According to r²SCAN, a (001) film of NiBiSe (about 9 Å thick, with As for the outermost Bi) has an E_vac − EF of 4.80 eV.
At the HSE06 level, the (001) surface of orthorhombic Ti2As in Pnma (film thickness 8.1 Å) shows an E_vac − EF of 4.02 eV.
According to HSE06, the (10-10) surface of trigonal AuCu2Sn3 in P-3m1 (film thickness 7.3 Å) has an E_vac − EF of 4.22 eV.
At the HSE06 level, the (001) surface of rock-salt ThN (film thickness 15.4 Å) shows an E_vac − EF of 2.19 eV. Experiment gives ThN (Fm-3m) a work function of 3.1 eV.
According to SOGGA, V_S⁰ (site 5 of 8) in a sheet of HfNbSn2S8 (supercell size: 36 atoms) has an E_vac − EF of 5.39 eV.
According to v2-sregTM, the (010) surface of orthorhombic La3Ga3Ge in Imm2 (film thickness 11.1 Å) has an E_vac − EF of 3.49 eV.
At the PBEsol level, the (010) surface of monoclinic ScInAlN3 in C2/c (film thickness 9.3 Å) (remark: doubtful) shows an E_vac − EF of 4.82 eV.
According to HISS, a (110)-cut slab of La2Sc (film thickness ~10 Å) has an E_vac − EF of 2.78 eV.
At the LDA level, the (11-20) surface of hexagonal V2NAs in P63/mmc (film thickness 7.6 Å) shows an E_vac − EF of 4.85 eV.
At the r²SCAN level, the (110) surface of WPt3Cu2 in P4/mmm (7.8 Å film) shows an E_vac − EF of 5.03 eV.
According to PBEsol, the (100) surface of orthorhombic In4AlAs2Sb3 in Imm2 (film thickness 6.6 Å) (remark: doubtful) has an E_vac − EF of 4.64 eV.
At the mBEEF level, the (001) surface of rock-salt YS in Fm-3m (13.6 Å film) (remark: doubtful) shows an E_vac − EF of 2.46 eV.
At the r2SCAN+rVV10 level, the (101) surface of L10 VRh (film thickness 4.3 Å) (remark: doubtful: the cells may differ in a second way, such as a distortion that only some of them made, so their differences needn't come from the stated change) shows an E_vac − EF of 4.78 eV.
According to r²SCAN, the (001) surface of monoclinic NbIr in P21/m (film thickness 4.9 Å) has an E_vac − EF of 4.29 eV.
According to vdW-DF-cx, the (110) surface of tetragonal Co2NiCu2 in I4mm (film thickness 5.2 Å) has an E_vac − EF of 4.53 eV.
At the PBEsol level, the (110) surface of tetragonal TiTe4 in P4/mcc (film thickness 18.2 Å) shows an E_vac − EF of 4.35 eV.